Simulation summary

DFT-r2SCAN gives orthorhombic BNiW (Pnma) a ρ of 13.72 g cm⁻³, a decomposition energy (negative if stable) of 14 meV atom⁻¹, an atomisation energy per atom of 6.64 eV per atom and a N(E_F) of 0.55 per eV per atom. r²SCAN+rVV10 gives orthorhombic O25P12 (Pmn2_1) a ρ of 2.92 g cm⁻³, a decomposition energy (negative if stable) of 10 meV atom⁻¹ and an atomisation energy per atom of 5.11 eV per atom. DFT-r2SCAN predicts that cubic Cu2In (Fd-3m) has a ρ of 9.17 g cm⁻³, an atomisation energy per atom of 3.43 eV per atom and a N(E_F) of 0.221 per eV per atom. DFT-r2SCAN predicts that TaNbSi2N6 (Pmm2) has a ρ of 4.89 g cm⁻³, a decomposition energy (negative if stable) of 174 meV atom⁻¹ and an atomisation energy per atom of 6.30 eV per atom. DFT-r2SCAN gives TaNi2 (I4/mmm) a ρ of 12.80 g cm⁻³, an atomisation energy per atom of 6.07 eV per atom and a N(E_F) of 0.392 per eV per atom. DFT-r2SCAN gives orthorhombic P4Sr3Y2 (Pmc2_1) a ρ of 3.84 g cm⁻³, a decomposition energy (negative if stable) of 44 meV atom⁻¹, an atomisation energy per atom of 4.51 eV per atom and a N(E_F) of 0.05 per eV per atom. r²SCAN+rVV10 gives monoclinic AuBiZn2 (P2_1/m) (non-spin-polarized) a ρ of 10.84 g cm⁻³, an atomisation energy per atom of 2.53 eV per atom and a N(E_F) of 0.237 per eV per atom. DFT-r2SCAN gives trigonal AuMoN (P-3) a ρ of 13.15 g cm⁻³, a decomposition energy (negative if stable) of 30 meV atom⁻¹ and a N(E_F) of 0.27 per eV per atom.